Calculations on gaseous CaO⁻ (doublet, anion of: calcium monoxide) with ωB97X-D3(BJ) yield a Ca partial atomic charge (Hirshfeld) of -0.13 e, an O partial atomic charge (Hirshfeld) of -0.87 e, a Ca Hirshfeld spin population of 0.99 and an O Hirshfeld spin population of 0.01. Calculations on gaseous CaCl⁻ (singlet, anion of: calcium monochloride) with ωB97X-D3(BJ) yield a Ca partial atomic charge (Hirshfeld) of -0.47 e and a Cl partial atomic charge (Hirshfeld) of -0.53 e. With ωB97X-D3(BJ), we obtain for gaseous Ca(O2CH)2⁺ (doublet, rearranged, cation of: bis(formato)calcium) a Ca partial atomic charge (Hirshfeld) of 1.08 e and a Ca Hirshfeld spin population of 0.00.